crystal & space group & system & method & remark & result \\
\hline
LaCo2Ga5 & Immm & (010) surface, 10.2 Å film & PET-OMat-S (machine-learned potential) & - & γ$_{surf}$ 1.0 J/m^2 \\
vanadium niobium tantalum carbide VNb$_2$TaC$_4$ & P4/mmm & Hf$_{\mathrm{Nb}}$ defect, 1 of 8 replaced & OFR2 & doubtful: it includes the strain energy of another functional's geometry & substitution energy E$_{sub}$ -0.9 eV \\
ZrIrSn intermetallic & P$\bar{6}$2c & Au$_{\mathrm{Ir}}$ defect (10-fold site), 1 of 12 replaced & vdW-DF-cx & - & electronic density of states near the Fermi level (within about 0.4 eV) 0.361 states/eV per atom \\
magnesium thallium manganese fluoride MgTl$_2$MnF$_6$ & Fm$\bar{3}$m & O$_{\mathrm{F}}$ defect, 1 of 18 replaced & r²SCAN & - & lattice parameter a 8.264 Å; mean dopant-site bond length (CN = 2) 1.922 Å; ΔV/V (per-atom volumes) -1.570 % \\
copper manganese gallium selenide Cu$_2$MnGaSe$_4$ & I$\bar{4}$2m & Zn$_{\mathrm{Ga}}$ defect, 1 of 4 replaced & GGA-PBEsol & - & lattice parameter a 5.555 Å; lattice parameter c 10.98 Å; mean dopant-site bond length (CN = 4) 2.434 Å; ΔV/V (per-atom volumes) -0.540 % \\
CsGdTe4 & P4/nbm & (100) surface, 10.2 Å film & r²SCAN & - & magnetization M 1.2 Bohr magnetons per atom \\
Ti$_4$SiC$_2$Sb & P$\bar{6}$m2 & Sb$_{\mathrm{Ti}}^{0}$ defect (site 1 of 2), pure-element reservoirs, 32-atom supercell & LAK & doubtful: it includes the strain energy of another functional's geometry & defect formation enthalpy ΔH$_f$ 5.7 eV \\
YMnGeO5 & P-1 & - & r²SCAN & - & lattice parameter a 5.497 Å; b 5.688 Å; lattice parameter c 6.859 Å \\